Calculated properties

bare Co(0001), surface Co atom (bonded to 9 Co, and to O of the adsorbate; 0.3 Å above the adsorbate-free surface's top heavy atom) beside intact adsorbed N2O, coverage 1.19 per nm² by PBEsol ΔSCF on r2SCAN+rVV10 geometries (remark: its calibration, in a metal, may not carry over; at best metastable, as a reacted form is lower; about the mean of a spin-split line) => E_B(Co 2p3/2) (E_F = 0, calibrated to one experimental line) 778.28 eV